Computed values

- Al₃InAu₄La₂ (space group P-4m2): r2SCAN indium 5s occupation number per atom 1.2, DOS-weighted average of E − E_F over occupied In 5s states -5.98 eV, indium 5p occupation number per atom 2.3, DOS-weighted average of E − E_F over occupied In 5p states -3.07 eV, aluminum 3p occupation number per atom 2.3, DOS-weighted average of E − E_F over occupied Al 3p states -2.93 eV
- ZnCu₂Mg₈ (space group Immm): r2SCAN enthalpy of formation 0.0 eV atom⁻¹
- GdLi₂IO₆ (space group R-3): r2SCAN ⟨q_Bader⟩(Li) 0.90 e, ⟨q_Bader⟩(Gd) 2.27 e, ⟨q_Bader⟩(I) 3.71 e, ⟨q_Bader⟩(O) -1.30 e
- MnTe (space group P21/m): r2SCAN+rVV10 largest spin magnetic moment in an atom-centered sphere 4.26 μB [lab value: MnTe (NiAs type, P63/mmc): ordered moment 5 μB (for Mn)]
- SnTiK₂O₄ (space group Pmmn): r2SCAN energy above the convex hull 52 meV per atom, cohesive energy (E_coh) 4.92 eV atom⁻¹, mass density 3.62 g/cc, formation energy with SOC -2.293 eV atom⁻¹
- AlScPo₃ (space group Ama2): r2SCAN+rVV10 scandium 3d occupation number per atom 1.6, mean energy of the filled scandium 3d states measured from the valence band edge -2.27 eV, aluminum 3p occupation number per atom 1.8, mean energy of the filled aluminum 3p states measured from the valence band edge -4.85 eV, polonium 6p occupation number per atom 4.4, mean energy of the filled polonium 6p states measured from the valence band edge -2.53 eV
- Ga₂Ni₅Ge (space group I4/mmm): r2SCAN volume 12 Å³ per atom
- In₂O₃ (space group Pnma): r2SCAN electron density-of-states effective mass 0.15 mₑ, conduction band effective density of states N_c at 300 K 1.4e+18 per cm³, energy separation between the two lowest conduction bands 1.81 eV, effective mass of holes 2.7 mₑ, hole density-of-states effective mass 5.0 mₑ, effective valence band density of states (300 K) 2.8e+20 per cm³
- Mg2Ag3In (space group Cmmm): r2SCAN plasma frequency ω_p 6.88 eV, √⟨v_F²⟩ 12.0 ×10⁵ m/s, bulk resistivity × electron mean free path 12.9 ×10⁻¹⁶ Ω m², lowest Drude plasma frequency 6.67 eV, maximum Drude plasma frequency 7.27 eV, product of bulk resistivity and mean free path (ρ_0λ) along the optimal axis 11.6 ×10⁻¹⁶ Ω m²
- KFeSiO4 (space group P63): r2SCAN+U Si–O nearest-neighbor distance 1.62 angstrom, Fe–O nearest-neighbor distance 1.85 angstrom, K–O nearest-neighbor distance 2.94 angstrom
- Rh₂Y₃Si₄ (space group C2/m): r2SCAN reflectance (λ = 450 nm) 45 %, reflectance (λ = 550 nm) 45 %, reflectance (λ = 633 nm) 47 %, reflectance (λ = 650 nm) 48 %
- AlCuMn₂ (space group P4mm): r2SCAN average volume of manganese atoms by Bader partitioning 13.6 Å³, average volume of copper atoms by Bader partitioning 15.9 Å³, average volume of aluminum atoms by Bader partitioning 10.7 Å³
- Ni3TiS4 (space group P-43m): r2SCAN volume 19 Å³ per atom
- PbAc2NiO6 (space group C2/m): r2SCAN+U Ni–O nearest-neighbor distance 2.06 angstrom, Pb–O nearest-neighbor distance 2.16 angstrom, Ac–O nearest-neighbor distance 2.49 angstrom
- SnZn₂PtSr (space group Imm2): r2SCAN principal component of the electric field gradient at the strontium site 4.69 ×10²¹ V/m², quadrupole asymmetry parameter for strontium 0.00, magnitude of the Sr quadrupole coupling constant 34.6 MHz, highest zero-field quadrupole resonance frequency of the Sr nuclei 5.76 MHz, principal component of the electric field gradient at the tin site -8.36 ×10²¹ V/m², quadrupole asymmetry parameter for tin 0.69
- ScCuSrSe₃ (space group Cmcm): r2SCAN principal component of the electric field gradient at the strontium site 1.55 ×10²¹ V/m², quadrupole asymmetry parameter for strontium 0.59, magnitude of the Sr quadrupole coupling constant 11.4 MHz, highest zero-field quadrupole resonance frequency of the Sr nuclei 1.85 MHz, principal component of the electric field gradient at the copper site 0.73 ×10²¹ V/m², quadrupole asymmetry parameter for copper 0.54
- RuLaGe₂ (space group Pnma): r2SCAN interband contribution to ε_2 at 3 eV 12, interband contribution to ε_2 at 5 eV 9.5
- C13H15FN2O3 (space group P-1): r2SCAN+rVV10 nitrogen 2p occupation number per atom 2.6, mean energy of the filled nitrogen 2p states measured from the valence band edge -5.91 eV, fluorine 2p occupation number per atom 5.4, mean energy of the filled fluorine 2p states measured from the valence band edge -4.28 eV
- V₄TaB₆ (space group Cmmm): r2SCAN average volume of tantalum atoms by Bader partitioning 10.7 Å³, average volume of vanadium atoms by Bader partitioning 9.0 Å³, average volume of boron atoms by Bader partitioning 8.8 Å³
- LaBN₂ (space group R-3c): r2SCAN B–N nearest-neighbor distance 1.47 angstrom, La–N nearest-neighbor distance 2.56 angstrom
- GaCsH₄ (space group P4₂/nmc): r2SCAN shifted to the HSE06 gap direct absorption onset at α = 1 μm⁻¹ 5.96 eV, computed absorption onset energy minus bandgap 0.22 eV, direct absorption onset at α = 10 μm⁻¹ 6.09 eV, absorption coefficient at 589 nm from direct transitions 0.00 per μm, limiting efficiency of a 0.5-micrometre-thick solar cell based on the direct absorption spectrum 0.0 %
- AlLaO₃ (space group P-1): r2SCAN + spin-orbit coupling valence-band spin-splitting energy 0.00 meV, spin-splitting coefficient α_VB 0.00 eV Å, magnitude of the conduction-band spin splitting 0.00 meV, k-linear conduction-band spin-splitting coefficient 0.00 eV Å
- RuCo₂Zr₈ (space group C2/m): r2SCAN computed E_g 0.0 eV
- In₂FeNa₃O₆ (space group C2/m): r2SCAN+U volume 12 Å³ per atom